Computed values

When K$_2$GeH$_6$ (Fm$\bar{3}$m) is calculated with r2SCAN+rVV10, the crystallographic density D$_x$ is 2.21 g cm⁻³, the energy above the convex hull of competing phases is 77 meV atom⁻¹ and the cohesive energy (E$_{coh}$) is 2.31 eV/atom.

We ran r2SCAN meta-GGA on Ca$_2$MgBi$_2$ (Cmc2$_1$) and found that its crystallographic density D$_x$ is 5.48 g cm⁻³, its energy above the convex hull of competing phases is -20 meV atom⁻¹ and its cohesive energy (E$_{coh}$) is 2.99 eV/atom.

When Ca$_2$AgTaO$_6$ (P2$_1$/m) is calculated with r2SCAN meta-GGA, the crystallographic density D$_x$ is 5.99 g cm⁻³, the energy above the convex hull of competing phases is 62 meV atom⁻¹ and the cohesive energy (E$_{coh}$) is 5.68 eV/atom.

When Ag2HgSiSe3S (Cm) is calculated with r2SCAN+rVV10, the crystallographic density D$_x$ is 6.11 g cm⁻³, the energy above the convex hull of competing phases is 42 meV atom⁻¹ and the cohesive energy (E$_{coh}$) is 3.20 eV/atom.

We ran r2SCAN+rVV10 on Ag2HgSiTe4 (I-42m) and found that its crystallographic density D$_x$ is 6.40 g cm⁻³, its energy above the convex hull of competing phases is 15 meV atom⁻¹ and its cohesive energy (E$_{coh}$) is 2.84 eV/atom.

We ran r2SCAN meta-GGA on chromium gallium carbide MAX phase (no spin) and found that its crystallographic density D$_x$ is 7.08 g cm⁻³, its cohesive energy (E$_{coh}$) is 4.37 eV/atom and its DOS(E$_F$) is 0.693 per eV per atom. Measurements on Cr2GaC (P63/mmc) find a density of 6.81 g/cm³ (theoretical density from lattice parameters).

We ran r2SCAN+rVV10 on chalcopyrite copper gallium disulfide and found that its crystallographic density D$_x$ is 4.46 g cm⁻³, its energy above the convex hull of competing phases is -67 meV atom⁻¹ and its cohesive energy (E$_{coh}$) is 4.04 eV/atom. Experiment gives CuGaS2 (I-42d) a density of 4.35 g/cm³ (chalcopyrite).

We ran r2SCAN+rVV10 on ordered Mg$_{0.5}$Zn$_{0.5}$S (P$\bar{4}$m2) and found that its crystallographic density D$_x$ is 3.06 g cm⁻³, its energy above the convex hull of competing phases is 46 meV atom⁻¹ and its cohesive energy (E$_{coh}$) is 3.70 eV/atom.

We ran DFT (PBEsol) on Ti2ZnN (P63/mmc) and found that its crystallographic density D$_x$ is 5.70 g cm⁻³, its energy above the convex hull of competing phases is 42 meV atom⁻¹ and its DOS(E$_F$) is 0.52 per eV per atom.

We ran r2SCAN meta-GGA on MoCu$_4$Si$_3$ (P4/mmm) and found that its crystallographic density D$_x$ is 6.81 g cm⁻³, its energy above the convex hull of competing phases is 301 meV atom⁻¹, its cohesive energy (E$_{coh}$) is 4.33 eV/atom and its DOS(E$_F$) is 0.35 per eV per atom.

We ran r2SCAN meta-GGA on CsHgTl4 (Pmma) and found that its crystallographic density D$_x$ is 9.06 g cm⁻³, its energy above the convex hull of competing phases is 29 meV atom⁻¹, its cohesive energy (E$_{coh}$) is 1.68 eV/atom and its DOS(E$_F$) is 0.48 per eV per atom.

We ran r2SCAN+rVV10 on HgZn2Te3 (Cc) and found that its crystallographic density D$_x$ is 6.57 g cm⁻³, its energy above the convex hull of competing phases is 4 meV atom⁻¹ and its cohesive energy (E$_{coh}$) is 2.34 eV/atom.

We ran r2SCAN meta-GGA on TlBaVO$_4$ (Pnma) and found that its crystallographic density D$_x$ is 6.21 g cm⁻³, its energy above the convex hull of competing phases is -6 meV atom⁻¹ and its cohesive energy (E$_{coh}$) is 5.47 eV/atom.

When PbAl$_2$S$_4$ (Cccm) is calculated with r2SCAN+rVV10, the crystallographic density D$_x$ is 4.02 g cm⁻³, the energy above the convex hull of competing phases is 13 meV atom⁻¹ and the cohesive energy (E$_{coh}$) is 4.39 eV/atom. Measurements on PbAl2S4 (tetragonal) find a density of 4.08 g/cm³ (X-ray density).

When Pr$_2$HgO$_2$ (I4/mmm) is calculated with r2SCAN meta-GGA, the crystallographic density D$_x$ is 7.93 g cm⁻³, the energy above the convex hull of competing phases is 5 meV atom⁻¹ and the DOS(E$_F$) is 0.29 per eV per atom.

When Li3AuO3 (P42/mnm) is calculated with r2SCAN+rVV10, the crystallographic density D$_x$ is 6.05 g cm⁻³, the energy above the convex hull of competing phases is -21 meV atom⁻¹ and the cohesive energy (E$_{coh}$) is 3.98 eV/atom. When it is measured, the density is 5.93 g/cm³ (powder, from unit cell).

When rhabdophane-type yttrium orthophosphate is calculated with r2SCAN meta-GGA, the crystallographic density D$_x$ is 3.59 g cm⁻³, the energy above the convex hull of competing phases is 48 meV atom⁻¹ and the cohesive energy (E$_{coh}$) is 6.38 eV/atom. When YPO4 (xenotime, I41/amd) is measured, the density is 4.277 g/cm³ (X-ray cell).

When RbPbAsO$_4$ (Pnma) is calculated with r2SCAN+rVV10, the crystallographic density D$_x$ is 6.08 g cm⁻³, the energy above the convex hull of competing phases is -22 meV atom⁻¹ and the cohesive energy (E$_{coh}$) is 4.31 eV/atom.

We ran r2SCAN+rVV10 on Ca$_{10}$AlTi$_8$NbSi$_{10}$O$_{50}$ (P$\bar{1}$) and found that its crystallographic density D$_x$ is 3.62 g cm⁻³, its energy above the convex hull of competing phases is 2 meV atom⁻¹ and its cohesive energy (E$_{coh}$) is 6.64 eV/atom.

We ran r2SCAN+rVV10 on indium(I) iodide (InI) (Cmcm) and found that its crystallographic density D$_x$ is 5.58 g cm⁻³, its energy above the convex hull of competing phases is -50 meV atom⁻¹ and its cohesive energy (E$_{coh}$) is 2.57 eV/atom. When it is measured, the density is 5310 kg/m³ and the cohesive energy is 2.35 eV per atom.

We ran r2SCAN meta-GGA on TiVC (I-42d) and found that its crystallographic density D$_x$ is 5.11 g cm⁻³, its energy above the convex hull of competing phases is 69 meV atom⁻¹, its cohesive energy (E$_{coh}$) is 6.28 eV/atom and its DOS(E$_F$) is 0.44 per eV per atom.

When Zr5As2Te4 (R-3m) is calculated with r2SCAN+D4, the crystallographic density D$_x$ is 6.86 g cm⁻³, the energy above the convex hull of competing phases is 14 meV atom⁻¹ and the DOS(E$_F$) is 0.28 per eV per atom.

When AgNb$_2$Te$_4$ (C2/m) is calculated with r2SCAN+rVV10, the crystallographic density D$_x$ is 7.60 g cm⁻³, the energy above the convex hull of competing phases is 33 meV atom⁻¹, the cohesive energy (E$_{coh}$) is 4.25 eV/atom and the DOS(E$_F$) is 0.55 per eV per atom.

When Ba$_3$GeO$_4$ (Pmn2$_1$) is calculated with r2SCAN meta-GGA, the crystallographic density D$_x$ is 5.58 g cm⁻³, the energy above the convex hull of competing phases is 127 meV atom⁻¹ and the cohesive energy (E$_{coh}$) is 5.13 eV/atom.

When Mg3MnO4 (Cmmm) is calculated with r2SCAN+U, the crystallographic density D$_x$ is 4.08 g cm⁻³ and the energy above the convex hull of competing phases is 21 meV atom⁻¹.

When Pd$_5$Se$_4$ (I4/m) is calculated with r2SCAN meta-GGA, the crystallographic density D$_x$ is 8.39 g cm⁻³, the energy above the convex hull of competing phases is 100 meV atom⁻¹, the cohesive energy (E$_{coh}$) is 3.66 eV/atom and the DOS(E$_F$) is 0.54 per eV per atom.

We ran r2SCAN+rVV10 on Tl$_4$MgCl$_6$ (Im$\bar{3}$m) and found that its crystallographic density D$_x$ is 4.89 g cm⁻³, its energy above the convex hull of competing phases is 90 meV atom⁻¹ and its cohesive energy (E$_{coh}$) is 3.15 eV/atom.

When FeB2 (Pnma) is calculated with r2SCAN meta-GGA, the crystallographic density D$_x$ is 6.06 g cm⁻³, the energy above the convex hull of competing phases is 40 meV atom⁻¹ and the cohesive energy (E$_{coh}$) is 5.82 eV/atom.

We ran r2SCAN meta-GGA on HfTa$_2$N (P4/nmm) and found that its crystallographic density D$_x$ is 15.27 g cm⁻³, its energy above the convex hull of competing phases is 57 meV atom⁻¹, its cohesive energy (E$_{coh}$) is 7.67 eV/atom and its DOS(E$_F$) is 0.57 per eV per atom.

We ran r2SCAN+U+rVV10 on delafossite silver ferrite (R$\bar{3}$m) and found that its crystallographic density D$_x$ is 6.59 g cm⁻³ and its energy above the convex hull of competing phases is -25 meV atom⁻¹. When it is measured, the density is 6.39 g/cm³ (delafossite, single crystal, Berman balance in toluene).

We ran r2SCAN meta-GGA on Ca$_2$VN$_3$ (C2/c) and found that its crystallographic density D$_x$ is 3.43 g cm⁻³, its energy above the convex hull of competing phases is -144 meV atom⁻¹ and its cohesive energy (E$_{coh}$) is 5.28 eV/atom.

When osarsite (OsAsS) (P2$_1$/c) is calculated with r2SCAN+rVV10, the crystallographic density D$_x$ is 10.11 g cm⁻³, the energy above the convex hull of competing phases is -45 meV atom⁻¹ and the cohesive energy (E$_{coh}$) is 5.37 eV/atom. In the lab, it shows a density of 10.07 g/cm³ (arsenopyrite type, 298 K, X-ray density).